DFT results

At the RPA@r2SCAN level, BaSrOsH6 (F-43m) shows an energy of mixing from Ba2OsH6 and Sr2OsH6 in the Fm-3m structure of 13.04 meV/atom.